Relaxed structures from a DFT study of interstitial Pd in Al7BN8 (Cm)

They can include metastable forms and reference structures, such as a clean host or a free molecule. Learned potentials proposed many of the starting structures, and made any amorphous part.

A periodic cell (Al42B6N48Pd, charge +3, net moment 1 μB), relaxed in DD-RSH-CAM with forces of up to 0.20 eV/Å left:
97
Lattice="9.7657 0 0.0055 4.8829 -9.1373 0.0027 -0.0177 0 -10.5579" pbc="T T T"
Al 4.964 -6.141 -10.554
N 7.973 -9.106 -10.544
Al 9.703 -6.083 -10.518
N 12.856 -6.139 -10.542
N 8.004 -3.054 -10.545
Al 9.704 -0.026 -10.518
Al 2.592 -4.549 -9.83
Al 2.594 -1.56 -9.831
N 5.381 -4.552 -9.696
Al 7.227 -4.561 -9.719
N 5.381 -1.556 -9.696
Al 7.227 -1.547 -9.72
N 5.444 -7.668 -9.597
Al 7.325 -7.647 -9.62
N 10.327 -7.578 -9.594
Al 12.207 -7.598 -9.617
N 10.386 -4.55 -9.584
N 10.387 -1.558 -9.583
Pd 9.088 -3.053 -8.49
N 2.987 -4.538 -8
N 2.988 -1.575 -8.002
Al 4.879 -4.578 -7.909
Al 4.88 -1.531 -7.909
Al 9.804 -7.682 -7.831
Al 4.92 -7.564 -7.834
Al 10.893 -4.738 -7.78
N 7.655 -4.311 -7.835
N 7.654 -1.798 -7.835
Al 1.129 -1.37 -7.786
N 7.901 -7.645 -7.708
N 12.782 -7.601 -7.707
N 5.504 -6.043 -7.005
Al 7.357 -5.962 -6.956
Al 2.762 -3.055 -6.953
N 5.5 -3.054 -6.983
B 7.08 -3.054 -6.979
N 5.504 -0.064 -7.006
Al 7.357 -0.146 -6.956
N 5.801 -8.945 -6.891
N 10.683 -6.3 -6.889
N 10.602 -3.054 -6.933
B 7.277 -8.63 -6.708
B 12.161 -6.613 -6.708
N 7.865 -9.037 -5.375
N 12.748 -6.208 -5.373
N 7.785 -3.054 -5.422
Al 9.769 -9.136 -5.261
Al 4.886 -6.11 -5.263
Al 9.714 -3.054 -5.3
Al 4.958 -9.124 -5.199
N 7.982 -6.066 -5.244
Al 9.841 -6.121 -5.197
N 3.13 -3.054 -5.204
Al 4.989 -3.054 -5.19
N 7.982 -0.042 -5.245
Al 2.46 -4.567 -4.373
N 5.471 -4.618 -4.351
N 10.352 -4.558 -4.387
N 10.351 -1.55 -4.386
Al 2.46 -1.541 -4.373
N 5.471 -1.49 -4.35
N 10.357 -7.651 -4.311
Al 12.229 -7.727 -4.284
N 5.475 -7.594 -4.314
Al 7.347 -7.517 -4.286
Al 7.341 -4.588 -4.346
Al 7.341 -1.52 -4.346
Al 4.941 -4.585 -2.585
Al 9.814 -4.607 -2.609
N 3.02 -4.476 -2.557
N 3.019 -1.632 -2.558
Al 4.94 -1.523 -2.585
Al 9.814 -1.502 -2.608
N 12.782 -7.781 -2.48
Al 4.933 -7.645 -2.541
Al 9.816 -7.601 -2.538
N 7.899 -7.464 -2.482
N 7.905 -4.709 -2.51
N 7.904 -1.398 -2.51
B 2.467 -3.055 -1.833
N 5.544 -3.054 -1.764
N 10.594 -3.054 -1.834
Al 7.352 -9.126 -1.712
N 10.576 -9.135 -1.722
N 5.693 -6.11 -1.724
B 7.311 -6.106 -1.712
N 10.398 -6.078 -1.674
Al 12.235 -6.12 -1.71
Al 7.372 -3.054 -1.743
N 0.632 -0.03 -1.679
B 7.312 -0.003 -1.713
N 2.979 -3.055 -0.307
N 7.829 -6.094 -0.085
Al 4.866 -3.054 -0.087
Al 9.978 -3.054 -0.135
N 7.83 -0.015 -0.085
Al 9.864 -9.106 0.006

A periodic cell (Al42B6N48Pd, charge +2), relaxed in DD-RSH-CAM with forces of up to 0.15 eV/Å left:
97
Lattice="9.7657 0 0.0055 4.8829 -9.1373 0.0027 -0.0177 0 -10.5579" pbc="T T T"
Al 9.903 -9.112 -10.539
Al 5.02 -6.117 -10.543
Al 4.914 -3.046 -10.549
Al 9.949 -3.045 -10.546
N 8.028 -3.045 -10.45
Al 7.383 -4.706 -9.789
Al 7.384 -1.386 -9.789
Al 2.553 -4.583 -9.71
N 10.471 -4.606 -9.72
Al 2.554 -1.511 -9.71
N 10.472 -1.485 -9.72
Al 7.398 -7.687 -9.64
N 5.514 -7.646 -9.62
N 10.397 -7.581 -9.618
Al 12.281 -7.543 -9.638
N 5.516 -4.555 -9.619
N 5.517 -1.536 -9.619
N 8.159 -5.042 -8.119
N 8.162 -1.05 -8.119
Al 9.999 -4.759 -7.967
Al 10.002 -1.331 -7.966
Al 4.964 -7.582 -7.852
Al 4.927 -4.637 -7.869
Pd 8.056 -3.045 -7.9
Al 4.929 -1.455 -7.868
N 7.944 -7.856 -7.772
Al 9.847 -7.647 -7.849
N 12.826 -7.375 -7.771
N 3.021 -4.648 -7.816
N 3.027 -1.453 -7.82
N 10.192 -3.046 -7.083
N 5.777 -9.078 -6.977
B 7.364 -9.104 -6.964
Al 12.279 -8.991 -6.978
Al 7.396 -6.239 -6.981
N 5.563 -6.078 -6.975
N 10.658 -6.147 -6.975
B 12.245 -6.122 -6.965
Al 2.444 -3.047 -7.026
N 5.563 -0.014 -6.975
N 5.708 -3.045 -6.879
B 6.932 -3.047 -6.224
N 12.758 -6.077 -5.392
N 2.993 -0.016 -5.398
Al 4.999 -9.126 -5.256
Al 9.762 -9.131 -5.262
Al 4.878 -6.099 -5.265
Al 9.882 -6.103 -5.253
N 3.014 -3.046 -5.273
Al 9.741 -3.045 -5.255
N 8 -6.089 -5.248
N 8 -0.003 -5.248
Al 4.832 -3.046 -5.075
N 7.78 -3.046 -5.137
N 5.505 -7.59 -4.364
Al 7.382 -7.607 -4.367
N 10.388 -7.639 -4.362
Al 12.264 -7.622 -4.364
Al 2.451 -4.556 -4.359
N 10.341 -4.543 -4.373
Al 2.451 -1.536 -4.358
N 10.341 -1.547 -4.373
N 5.461 -4.597 -4.322
N 5.462 -1.494 -4.322
Al 7.331 -4.712 -4.221
Al 7.331 -1.38 -4.221
Al 4.967 -7.623 -2.591
Al 9.851 -7.604 -2.589
Al 9.858 -4.587 -2.569
Al 9.859 -1.504 -2.569
N 12.816 -7.731 -2.545
N 7.935 -7.501 -2.549
N 7.941 -4.712 -2.461
Al 4.947 -4.567 -2.532
N 3.037 -4.432 -2.533
N 3.037 -1.66 -2.534
Al 4.947 -1.524 -2.531
N 7.943 -1.382 -2.461
N 10.605 -3.045 -1.754
N 5.57 -9.125 -1.74
Al 7.4 -9.135 -1.713
N 10.608 -9.123 -1.732
B 12.251 -9.075 -1.72
B 7.368 -6.157 -1.723
N 5.725 -6.103 -1.735
N 10.454 -6.102 -1.738
Al 12.284 -6.095 -1.71
B 2.479 -3.048 -1.745
N 5.574 -3.046 -1.704
Al 7.405 -3.046 -1.676
N 12.778 -9.045 -0.217
N 7.895 -6.186 -0.22
N 3.048 -3.047 -0.168
Al 4.92 -9.118 -0.031
Al 9.802 -6.11 -0.029
N 12.948 -6.086 0.004
N 3.183 -0.006 -0.001

A periodic cell (Al42B6N48Pd, charge +1, net moment 1 μB), relaxed in DD-RSH-CAM with forces of up to 0.16 eV/Å left:
97
Lattice="9.7657 0 0.0055 4.8829 -9.1373 0.0027 -0.0177 0 -10.5579" pbc="T T T"
N 3.162 -0.002 -10.552
Al 9.902 -9.115 -10.533
Al 5.019 -6.114 -10.536
N 12.928 -6.089 -10.546
Al 4.92 -3.046 -10.545
N 8.035 -3.046 -10.498
Al 9.945 -3.046 -10.548
Al 7.388 -4.697 -9.791
Al 7.389 -1.395 -9.791
Al 2.556 -4.584 -9.692
N 10.474 -4.601 -9.712
Al 2.556 -1.508 -9.691
N 10.475 -1.491 -9.713
Al 7.397 -7.677 -9.635
N 5.51 -7.645 -9.618
N 10.393 -7.583 -9.616
Al 12.279 -7.551 -9.632
N 5.516 -4.555 -9.614
N 5.517 -1.536 -9.614
N 8.157 -5.073 -8.144
N 8.159 -1.02 -8.142
Al 9.983 -4.729 -7.952
Al 9.984 -1.364 -7.951
Pd 8.016 -3.047 -7.938
N 7.942 -7.869 -7.771
Al 4.961 -7.59 -7.846
Al 9.844 -7.639 -7.844
N 12.824 -7.361 -7.769
N 3.032 -4.649 -7.806
Al 4.937 -4.616 -7.846
Al 4.937 -1.476 -7.846
N 3.033 -1.445 -7.808
N 10.287 -3.047 -7.059
N 5.774 -9.092 -6.981
B 7.367 -9.125 -6.975
Al 12.284 -8.986 -6.994
Al 7.4 -6.243 -6.997
N 5.565 -6.082 -6.974
N 10.657 -6.137 -6.977
B 12.249 -6.102 -6.974
Al 2.447 -3.046 -7
N 5.566 -0.009 -6.975
N 5.62 -3.044 -6.825
B 6.963 -3.046 -6.33
N 12.76 -6.074 -5.386
N 2.994 -0.018 -5.393
Al 5.002 -9.13 -5.259
Al 9.764 -9.134 -5.261
Al 4.88 -6.095 -5.263
N 8.001 -6.092 -5.256
Al 9.884 -6.099 -5.256
Al 9.745 -3.046 -5.273
N 8.001 0 -5.256
N 3.019 -3.046 -5.245
N 7.77 -3.046 -5.164
Al 4.842 -3.045 -5.083
N 5.503 -7.592 -4.362
Al 7.381 -7.606 -4.373
N 10.385 -7.637 -4.359
Al 12.263 -7.623 -4.37
Al 2.454 -4.553 -4.351
N 10.341 -4.543 -4.366
Al 2.454 -1.539 -4.351
N 10.341 -1.549 -4.367
N 5.462 -4.601 -4.312
N 5.462 -1.489 -4.312
Al 7.332 -4.694 -4.246
Al 7.332 -1.397 -4.246
Al 4.965 -7.626 -2.588
Al 9.848 -7.604 -2.585
N 7.931 -7.504 -2.552
Al 9.852 -4.586 -2.57
Al 9.852 -1.506 -2.569
N 12.813 -7.725 -2.549
N 7.936 -4.718 -2.479
Al 4.949 -4.57 -2.53
N 3.038 -4.432 -2.522
N 3.038 -1.658 -2.523
Al 4.949 -1.522 -2.53
N 7.937 -1.373 -2.479
N 10.609 -3.046 -1.752
N 5.568 -9.128 -1.735
N 10.605 -9.121 -1.728
B 12.25 -9.074 -1.723
B 7.368 -6.154 -1.726
N 5.722 -6.107 -1.731
N 10.45 -6.101 -1.732
Al 12.283 -6.092 -1.704
B 2.479 -3.046 -1.734
N 5.574 -3.046 -1.705
Al 7.409 -3.046 -1.693
Al 2.517 0.001 -1.709
N 12.776 -9.049 -0.225
N 7.893 -6.18 -0.228
N 3.052 -3.046 -0.156
Al 4.917 -9.126 -0.019
Al 9.8 -6.103 -0.017

A periodic cell (Al42B6N48Pd), relaxed in DD-RSH-CAM with forces of up to 0.16 eV/Å left:
97
Lattice="9.7657 0 0.0055 4.8829 -9.1373 0.0027 -0.0177 0 -10.5579" pbc="T T T"
Al 9.893 -9.112 -10.54
Al 5.01 -6.117 -10.543
Al 7.376 -4.68 -9.807
Al 7.376 -1.411 -9.808
Al 2.556 -4.587 -9.681
N 10.475 -4.593 -9.708
Al 2.557 -1.506 -9.681
N 10.476 -1.5 -9.709
Al 7.394 -7.666 -9.64
N 5.507 -7.647 -9.628
N 10.39 -7.582 -9.626
Al 12.277 -7.564 -9.637
N 5.501 -4.56 -9.635
N 5.501 -1.532 -9.635
N 8.152 -5.095 -8.176
N 8.157 -0.991 -8.179
Pd 7.922 -3.043 -8.063
Al 4.958 -7.606 -7.855
Al 9.842 -7.623 -7.852
Al 9.95 -4.663 -7.937
Al 9.953 -1.429 -7.937
N 7.939 -7.875 -7.781
N 12.82 -7.352 -7.777
N 3.054 -4.656 -7.806
Al 4.96 -4.6 -7.844
Al 4.959 -1.492 -7.844
N 3.054 -1.436 -7.806
N 5.771 -9.115 -6.999
Al 12.285 -8.985 -7.012
Al 7.401 -6.244 -7.015
N 5.566 -6.093 -6.985
N 10.652 -6.112 -6.996
B 12.252 -6.079 -6.998
Al 2.487 -3.047 -6.979
N 10.397 -3.047 -7.024
B 2.487 -0.011 -7.003
N 5.567 0.001 -6.985
N 5.577 -3.044 -6.804
B 7 -3.045 -6.433
N 12.762 -6.07 -5.387
N 2.996 -0.022 -5.393
Al 9.765 -9.136 -5.272
N 12.889 -9.135 -5.27
Al 4.882 -6.094 -5.274
N 8.006 -6.095 -5.272
Al 9.89 -6.091 -5.273
Al 9.748 -3.046 -5.297
Al 0.125 -0.001 -5.278
N 3.044 -3.046 -5.219
N 7.769 -3.047 -5.196
Al 4.866 -3.046 -5.088
N 5.502 -7.598 -4.372
Al 7.381 -7.607 -4.388
N 10.384 -7.632 -4.369
Al 12.263 -7.623 -4.385
Al 2.456 -4.55 -4.353
N 10.343 -4.544 -4.367
Al 2.456 -1.542 -4.353
N 10.343 -1.548 -4.367
Al 7.339 -4.677 -4.282
N 5.467 -4.611 -4.314
N 5.468 -1.481 -4.314
Al 7.34 -1.415 -4.281
N 12.809 -7.723 -2.56
Al 4.962 -7.63 -2.597
Al 9.844 -7.6 -2.594
N 7.927 -7.506 -2.563
Al 9.847 -4.586 -2.578
Al 9.848 -1.506 -2.578
N 7.932 -4.723 -2.507
Al 4.951 -4.574 -2.54
N 3.039 -4.437 -2.521
N 3.039 -1.655 -2.521
Al 4.951 -1.518 -2.54
N 7.934 -1.37 -2.507
N 10.614 -3.046 -1.761
N 5.56 -9.13 -1.734
N 10.598 -9.117 -1.737
B 12.248 -9.075 -1.738
B 7.366 -6.153 -1.741
N 5.716 -6.112 -1.74
N 10.443 -6.099 -1.731
Al 12.277 -6.092 -1.707
B 2.478 -3.047 -1.735
N 5.572 -3.046 -1.718
Al 7.41 -3.046 -1.725
Al 2.511 0.001 -1.712
N 12.769 -9.056 -0.245
N 7.886 -6.174 -0.246
N 3.049 -3.046 -0.157
N 8.052 -9.135 0.004
Al 9.793 -6.091 -0.008
N 12.935 -6.094 0.007
Al 4.931 -3.046 0.002
N 8.067 -3.046 -0.002
Al 9.964 -3.046 0
Al 0.027 -0.002 -0.013

A periodic cell (Al42B6N48Pd, charge -1, net moment 1 μB), relaxed in DD-RSH-CAM with forces of up to 0.14 eV/Å left:
97
Lattice="9.7657 0 0.0055 4.8829 -9.1373 0.0027 -0.0177 0 -10.5579" pbc="T T T"
N 8.038 -9.134 -10.552
Al -0.007 -0.019 -10.557
Al 9.897 -9.117 -10.541
Al 5.012 -6.12 -10.533
N 12.916 -6.109 -10.54
Al 7.388 -4.654 -9.783
Al 7.382 -1.428 -9.826
Al 2.554 -4.599 -9.67
N 10.471 -4.596 -9.705
Al 2.569 -1.513 -9.684
N 10.499 -1.516 -9.724
N 5.498 -7.657 -9.625
Al 7.386 -7.666 -9.636
N 10.392 -7.587 -9.629
Al 12.283 -7.592 -9.619
N 5.506 -4.563 -9.632
N 5.501 -1.536 -9.638
N 8.226 -0.892 -8.276
N 8.137 -5.057 -8.151
Pd 7.926 -2.965 -8.025
Al 9.97 -1.434 -7.951
Al 9.843 -7.618 -7.854
Al 9.93 -4.645 -7.93
N 7.937 -7.869 -7.785
Al 4.93 -7.63 -7.85
N 12.796 -7.366 -7.754
N 3.054 -4.663 -7.808
Al 4.973 -4.597 -7.828
Al 4.962 -1.509 -7.831
N 3.048 -1.433 -7.81
N 5.779 -9.122 -6.996
N 10.431 -9.127 -6.991
Al 12.274 -9.071 -6.997
Al 7.394 -6.233 -7.018
N 5.557 -6.115 -6.988
N 10.641 -6.104 -6.998
B 12.244 -6.091 -7
Al 2.495 -3.051 -6.976
N 10.406 -3.045 -7.011
B 2.486 -0.012 -7.007
N 5.54 -3.054 -6.83
B 6.97 -2.709 -6.37
N 12.761 -6.068 -5.384
N 2.999 -0.026 -5.391
N 12.917 -9.11 -5.259
Al 4.882 -6.102 -5.277
N 8.009 -6.112 -5.276
Al 9.89 -6.095 -5.274
Al 9.734 -3.047 -5.285
Al 0.139 -0.002 -5.274
Al 4.884 -0.008 -5.28
N 3.044 -3.053 -5.214
Al 4.871 -3.06 -5.113
N 7.801 -3.076 -5.142
N 5.513 -7.598 -4.364
Al 7.387 -7.61 -4.386
N 10.386 -7.638 -4.371
Al 12.267 -7.62 -4.39
Al 2.457 -4.555 -4.35
N 10.349 -4.552 -4.361
Al 2.465 -1.549 -4.351
N 10.359 -1.547 -4.36
Al 7.342 -4.678 -4.306
N 5.464 -4.62 -4.317
N 5.457 -1.49 -4.315
Al 7.345 -1.428 -4.335
N 12.81 -7.717 -2.566
Al 4.962 -7.633 -2.593
Al 9.845 -7.607 -2.596
N 7.929 -7.516 -2.559
Al 9.841 -4.595 -2.579
Al 9.839 -1.507 -2.581
N 7.925 -4.746 -2.512
Al 4.953 -4.58 -2.545
N 3.04 -4.444 -2.515
N 3.039 -1.661 -2.514
Al 4.952 -1.525 -2.546
N 7.923 -1.362 -2.529
B 12.249 -9.089 -1.754
N 10.611 -3.054 -1.764
Al 7.408 -3.05 -1.756
N 5.556 -9.135 -1.726
N 10.593 -9.123 -1.744
N 5.713 -6.115 -1.734
B 7.366 -6.142 -1.737
N 10.442 -6.105 -1.727
Al 12.278 -6.101 -1.699
B 2.48 -3.054 -1.733
N 5.57 -3.052 -1.722
Al 2.508 -0.005 -1.707
N 12.759 -9.067 -0.272
N 7.883 -6.167 -0.233
N 3.054 -3.059 -0.158
Al 9.79 -6.095 -0.003
Al 4.936 -3.054 0.003
N 8.065 -3.051 -0.043
Al 9.956 -3.053 -0.002

A periodic cell (Al42B6N48Pd, charge -2), relaxed in DD-RSH-CAM with forces of up to 0.15 eV/Å left:
97
Lattice="9.7657 0 0.0055 4.8829 -9.1373 0.0027 -0.0177 0 -10.5579" pbc="T T T"
Al 9.872 -9.096 -10.54
Al 4.99 -6.133 -10.541
N 12.898 -6.077 -10.537
N 3.132 -0.015 -10.542
Al 7.396 -4.683 -9.858
Al 7.395 -1.405 -9.864
Al 2.563 -4.571 -9.667
N 10.482 -4.586 -9.688
Al 2.564 -1.522 -9.668
N 10.484 -1.507 -9.691
N 5.492 -7.662 -9.621
Al 7.381 -7.68 -9.633
N 10.377 -7.568 -9.619
Al 12.264 -7.549 -9.631
N 5.52 -4.572 -9.645
N 5.52 -1.519 -9.646
N 8.148 -5.09 -8.192
N 8.157 -0.984 -8.202
Pd 7.918 -3.037 -8.126
Al 4.954 -7.615 -7.851
Al 9.942 -4.652 -7.923
Al 4.958 -4.605 -7.859
Al 4.957 -1.489 -7.859
Al 9.948 -1.439 -7.925
N 7.936 -7.875 -7.772
Al 9.839 -7.616 -7.849
N 12.815 -7.35 -7.768
N 3.056 -4.653 -7.793
N 3.055 -1.44 -7.793
N 5.769 -9.117 -6.992
N 10.449 -9.136 -6.988
Al 12.289 -8.995 -7.013
Al 7.405 -6.231 -7.014
N 5.565 -6.095 -6.989
N 10.648 -6.112 -6.99
B 12.255 -6.08 -6.981
Al 2.475 -3.047 -6.952
N 10.382 -3.046 -6.988
B 2.489 -0.01 -6.984
N 5.547 -3.046 -6.837
B 6.968 -3.044 -6.509
N 12.77 -6.071 -5.389
N 3.005 -0.021 -5.396
Al 4.892 -6.092 -5.266
N 8.005 -6.092 -5.271
Al 9.891 -6.089 -5.259
N 7.74 -3.048 -5.307
Al 0.125 -0.004 -5.265
Al 4.893 -0.001 -5.267
N 8.005 -0.001 -5.273
N 3.055 -3.047 -5.205
Al 9.714 -3.047 -5.22
Al 4.881 -3.047 -5.085
N 5.496 -7.598 -4.367
Al 7.377 -7.606 -4.374
N 10.379 -7.633 -4.365
Al 12.259 -7.624 -4.372
N 10.37 -4.566 -4.369
N 10.37 -1.528 -4.37
Al 2.467 -4.551 -4.323
N 5.485 -4.61 -4.327
Al 2.466 -1.543 -4.323
N 5.486 -1.483 -4.327
Al 7.376 -4.639 -4.245
Al 7.378 -1.455 -4.245
Al 4.928 -7.68 -2.586
N 7.903 -7.597 -2.559
Al 9.811 -7.551 -2.583
N 12.785 -7.631 -2.558
Al 9.712 -4.43 -2.597
Al 9.712 -1.664 -2.598
N 7.823 -4.968 -2.458
Al 5.02 -4.59 -2.533
N 3.106 -4.425 -2.511
N 3.106 -1.669 -2.512
Al 5.02 -1.503 -2.533
N 7.824 -1.124 -2.457
Al 7.553 -3.046 -1.903
N 10.408 -6.021 -1.751
N 0.643 -0.072 -1.757
N 10.552 -9.049 -1.719
B 12.216 -8.993 -1.743
N 5.671 -6.182 -1.719
B 7.33 -6.234 -1.746
Al 12.249 -6.026 -1.709
B 2.545 -3.046 -1.725
N 5.65 -3.046 -1.734
N 10.765 -3.049 -1.715
Al 2.484 -0.066 -1.714
N 12.758 -8.999 -0.227
N 7.875 -6.227 -0.224
N 3.118 -3.046 -0.115
N 8.101 -3.045 -0.067
Al 9.785 -6.075 -0.025
Al 4.991 -3.046 -0.02
Al 9.997 -3.047 -0.022
Al 0.019 -0.018 -0.03

A periodic cell (Al42B6N48Pd, charge -3, net moment 1 μB), relaxed in DD-RSH-CAM with forces of up to 0.15 eV/Å left:
97
Lattice="9.7657 0 0.0055 4.8829 -9.1373 0.0027 -0.0177 0 -10.5579" pbc="T T T"
Al 9.879 -9.099 -10.541
Al 4.994 -6.137 -10.532
N 12.898 -6.091 -10.531
N 3.138 -0.014 -10.543
Al 7.403 -1.42 -9.877
Al 7.409 -4.661 -9.828
Al 2.568 -4.581 -9.657
N 10.483 -4.591 -9.682
Al 2.585 -1.529 -9.669
N 10.514 -1.523 -9.703
N 5.486 -7.673 -9.621
Al 7.376 -7.68 -9.637
N 10.379 -7.569 -9.626
Al 12.271 -7.577 -9.622
N 5.529 -4.578 -9.637
N 5.525 -1.52 -9.644
N 8.233 -0.887 -8.298
N 8.135 -5.058 -8.166
Pd 7.917 -2.963 -8.071
Al 4.922 -7.644 -7.85
Al 9.837 -7.605 -7.855
Al 9.923 -4.633 -7.917
Al 9.967 -1.445 -7.94
N 7.932 -7.871 -7.782
N 12.79 -7.365 -7.754
N 3.057 -4.659 -7.793
Al 4.974 -4.601 -7.837
Al 4.966 -1.505 -7.839
N 3.051 -1.436 -7.794
N 5.775 -9.125 -6.989
N 10.426 -9.118 -6.997
Al 12.273 -9.084 -7.008
Al 7.394 -6.231 -7.023
N 5.554 -6.122 -6.993
N 10.637 -6.101 -6.992
B 12.244 -6.089 -6.986
N 10.39 -3.044 -6.976
B 2.486 -0.015 -6.992
Al 2.482 -3.051 -6.948
N 5.517 -3.054 -6.846
B 6.95 -2.709 -6.418
N 12.761 -6.069 -5.387
N 3.001 -0.026 -5.393
N 12.911 -9.107 -5.271
Al 4.88 -6.105 -5.274
N 8.005 -6.119 -5.284
Al 9.889 -6.088 -5.261
Al 0.138 -0.01 -5.26
Al 4.882 -0.003 -5.277
N 3.049 -3.053 -5.196
N 7.76 -3.069 -5.206
Al 9.704 -3.047 -5.205
Al 4.877 -3.062 -5.107
N 5.499 -7.601 -4.361
Al 7.375 -7.616 -4.374
N 10.375 -7.635 -4.368
Al 12.257 -7.615 -4.382
N 10.37 -4.57 -4.362
N 10.38 -1.531 -4.36
Al 7.355 -4.676 -4.285
Al 2.465 -4.554 -4.315
N 5.471 -4.626 -4.335
Al 2.472 -1.55 -4.315
N 5.463 -1.485 -4.336
Al 7.356 -1.424 -4.305
Al 4.922 -7.693 -2.582
N 7.899 -7.603 -2.556
N 12.779 -7.63 -2.567
Al 9.806 -7.548 -2.585
Al 9.705 -4.401 -2.591
Al 9.704 -1.702 -2.593
N 7.803 -4.972 -2.495
Al 5.031 -4.598 -2.535
N 3.123 -4.436 -2.506
N 3.121 -1.671 -2.504
Al 5.031 -1.509 -2.539
N 7.8 -1.133 -2.509
Al 7.579 -3.05 -1.912
B 12.204 -9.007 -1.771
B 7.319 -6.226 -1.755
N 10.403 -6.017 -1.751
N 0.634 -0.087 -1.751
N 10.545 -9.05 -1.728
N 5.667 -6.191 -1.715
Al 12.247 -6.03 -1.704
B 2.57 -3.054 -1.709
N 5.664 -3.052 -1.739
N 10.814 -3.058 -1.7
Al 2.479 -0.076 -1.711
N 12.746 -9.016 -0.264
N 7.872 -6.212 -0.221
N 3.146 -3.058 -0.105
N 8.105 -3.05 -0.08
Al 9.785 -6.075 -0.025
Al 5.012 -3.054 -0.016
Al 10.004 -3.054 -0.026
Al 9.772 -0.038 -0.012

A periodic cell (Al42B6N48Pd, charge -4), relaxed in DD-RSH-CAM with forces of up to 0.15 eV/Å left:
97
Lattice="9.7657 0 0.0055 4.8829 -9.1373 0.0027 -0.0177 0 -10.5579" pbc="T T T"
Al 4.966 -6.095 -10.536
Al 9.735 -6.125 -10.487
N 12.851 -6.14 -10.48
Al 4.829 -3.065 -10.54
N 7.968 -3.053 -10.501
Al 9.848 -3.083 -10.465
Al 12.222 -7.764 -9.799
Al 7.346 -7.691 -9.781
N 5.514 -7.645 -9.76
N 10.32 -7.699 -9.71
Al 2.43 -1.507 -9.687
N 5.457 -4.558 -9.62
N 10.364 -4.62 -9.555
Al 7.342 -4.542 -9.596
N 5.465 -1.571 -9.636
Al 7.353 -1.542 -9.617
N 10.304 -1.499 -9.635
Al 2.476 -4.655 -9.501
N 13.1 -8.419 -8.315
Al 5.04 -7.759 -7.96
N 7.7 -7.93 -7.948
Al 9.571 -7.651 -7.927
Al 4.883 -1.548 -7.861
Al 9.713 -1.525 -7.858
N 2.984 -1.418 -7.875
Al 9.733 -4.681 -7.769
Al 5.041 -4.594 -7.805
N 7.821 -1.838 -7.757
N 3.178 -4.451 -7.656
N 7.794 -4.429 -7.744
Pd 11.906 -6.963 -7.49
B 2.386 -0.06 -7.104
N 5.537 -6.191 -7.019
Al 7.505 -6.219 -7.024
N 5.674 -3.056 -6.97
B 7.29 -3.096 -7.004
N 10.337 -2.994 -6.999
Al 7.32 -0.21 -7.007
N 0.789 -0.088 -7.014
N 5.458 -0.04 -7.011
Al 2.409 -2.898 -6.915
N 10.912 -5.44 -6.559
B 12.326 -5.324 -6.492
N 7.81 -9.131 -5.625
N 7.859 -3.058 -5.357
Al 9.679 -9.115 -5.266
N 12.878 -9.128 -5.278
Al 9.755 -3.028 -5.253
Al 0.133 -0.007 -5.269
Al 5.004 -6.08 -5.244
N 7.953 -6.131 -5.189
Al 9.835 -6.037 -5.201
N 3.148 -5.874 -5.156
Al 4.962 -3.031 -5.236
N 3.076 -2.945 -5.174
N 10.394 -7.593 -4.376
Al 12.274 -7.581 -4.402
N 5.488 -1.496 -4.371
Al 7.36 -1.495 -4.371
Al 7.423 -7.737 -4.273
N 5.505 -7.611 -4.345
Al 7.387 -4.6 -4.325
N 5.524 -4.548 -4.322
N 10.373 -1.532 -4.332
Al 2.53 -1.359 -4.254
N 10.314 -4.486 -4.209
Al 2.438 -4.397 -4.198
Al 4.967 -7.63 -2.579
Al 9.751 -7.64 -2.596
Al 4.934 -4.537 -2.557
Al 4.836 -1.506 -2.614
Al 9.86 -1.54 -2.562
N 7.92 -1.422 -2.557
N 12.801 -7.742 -2.546
N 7.883 -4.637 -2.461
Al 9.783 -4.593 -2.471
N 7.861 -7.273 -2.397
N 3.02 -4.479 -2.409
N 2.959 -1.885 -2.375
Al 2.544 -0.017 -1.917
B 7.333 -0.062 -1.778
N 5.705 -0.03 -1.78
N 5.657 -6.054 -1.721
N 10.399 -6.13 -1.671
Al 12.236 -6.132 -1.67
B 7.332 -6.021 -1.684
N 5.508 -3.013 -1.7
Al 7.346 -3.009 -1.677
N 0.665 -0.013 -1.741
B 2.443 -3.125 -1.621
N 10.542 -3.086 -1.64
N 7.842 -0.092 -0.305
N 7.858 -6.047 -0.077
N 3.105 -0.062 -0.098
N 2.954 -3.124 -0.019
Al 4.966 -0.071 -0.048
Al 9.732 -0.013 -0.032
